r2SCAN+rVV10 gives the band of the Si-O stretch of OH bonded to Si (mixed with the bend of OH bonded to Si; motion of the slab's own bonds; the higher in wavenumber of 2 such; one mode per cell) at the reacting site after the step O-HfCl2(OH)* + H2O → O-HfCl(OH)2* + HCl (earlier: HfCl4 binds at O-H and loses Cl as HCl, then H2O replaces the grafted group's Cl with OH, releasing HCl) on (101) surface of α-cristobalite SiO<sub>2</sub> with 4.9 Q³ silanols/nm² (cell covering 1.6 square nanometres) (remark: such values missed their lab check in r2SCAN+rVV10; the product may have lower forms) a harmonic frequency ω of 1003 cm⁻¹.